{"compound": "ZrO2 in the polar orthorhombic Pca2_1 phase", "system": "(101)-oriented film, -2% biaxial strain", "method": "r2SCAN", "remark": "not checked against measurements", "mean strain-clamped static permittivity, electronic plus ionic": 24.6, "ε⊥ (static, normal to the film plane, fixed strain)": 25.5, "mean high-frequency relative permittivity": 5.04, "static dielectric constant along the long a axis at fixed strain": 21.3, "static dielectric tensor component ε22 at constant strain": 25.0, "static dielectric tensor component ε33 at fixed strain, with 3 along the polar axis c": 27.4}